Au4 Ca1 Mg2 (space group I4/mmm)
functional: r²SCAN
L* (CIELAB colour): 86
CIE a*: -6
CIELAB b* (+ yellow, − blue): 0.00
chroma C*: 6

Er2Co(SO4)2(TeO3)2 (space group P-1)
functional: r2SCAN+U
average Er Bader charge: 2.32 e
average Co Bader charge: 1.44 e
average Te Bader charge: 2.41 e
average S Bader charge: 4.10 e
average O Bader charge: -1.36 e

HoCd3 (space group Cmcm)
functional: r²SCAN
remark: 4f levels left out
calculated E_gap: 0.0 eV

ScAu7Zn5 (space group Imm2)
functional: r²SCAN
⟨ε2^inter⟩ (800–2500 nm): 62

Cr1 F6 In3 (space group R-3)
functional: r2SCAN+U
elastic stiffness constant C15: 3.0 GPa

C₁₀H₁₅N₅O₂ (space group P-1)
functional: r2SCAN+rVV10
electron effective mass along a direction 10° from [101]: 8.1 m_e
electron effective mass along a direction 23° from [10−1]: 18 m_e

Al1 In3 Sr4 (space group Pmm2)
functional: r²SCAN
formation energy: -0.5 eV atom⁻¹

Cr1 Fe1 Mg30 O32 (space group Pmmm)
functional: r2SCAN+U shifted to the HSE06 gap
refractive index n (λ → ∞): 1.70
electronic contribution to the dielectric constant: 2.89
n(589 nm): 1.72
long-wavelength Δn: 0.003
Δn at 589 nm: 0.004
Abbe value: 57

Ir1 Rh1 Ta6 (space group Pm-3)
functional: r²SCAN
ε″ (interband, 3 eV): 18
ε″ (interband, 5 eV): 9.1

Be1 Fe1 Ge2 O6 (space group C2/c)
functional: r2SCAN+U
mean Be Bader volume: 1.4 Å3
mean Fe Bader volume: 10.4 Å3
mean Ge Bader volume: 7.6 Å3
mean O Bader volume: 14.3 Å3

Ir1 Sn3 Sr1 (space group I4mm)
functional: r²SCAN
ε″ (interband, 0.5 eV): 48
ε″ (interband, 0.75 eV): 30
ε″ (interband, 1 eV): 33
ε″ (interband, 1.25 eV): 53
ε″ (interband, 1.5 eV): 23
ε″ (interband, 2 eV): 16

Hg1 S1 Sn1 (space group Cmcm)
functional: r2SCAN+rVV10
remark: metallic, and in good metals electrons carry most of the heat
B/G: 2.56
longitudinal wave speed cL: 2.35 km/s
shear wave velocity: 1.19 km/s
average elastic wave velocity vm: 1.34 km/s
Debye temperature TD: 134 K
minimum phonon thermal conductivity: 0.30 W m-1 K-1

Fe1 Ga5 Ir6 (space group Immm)
functional: r²SCAN
electronic density of states at the Fermi level N(EF): 0.38 per eV per atom

Ag2 Ge1 S1 Te2 (space group Cmc2₁)
functional: r2SCAN+rVV10
electron effective mass along [001]: 0.076 m_e
electron m* (∥ b): 0.15 m_e
electron effective mass along a: 0.18 m_e

Ca3 Se1 Te2 (space group P-3m1)
functional: HSE06
calculated lowest direct bandgap: 3.35 eV
calculated band gap with SOC: 1.98 eV
calculated minimum vertical band gap in the presence of SOC: 3.11 eV

BiSeAt (space group P3m1)
functional: r2SCAN shifted to the HSE06 gap+SOC
calculated absorption onset energy minus bandgap: 0.06 eV
photon energy at which the direct absorption coefficient reaches 10 μm⁻¹: 0.68 eV
direct-transition absorption coefficient α(589 nm): 36 per μm
ideal PCE at 0.5 μm absorber thickness (direct transitions only): 11.3 %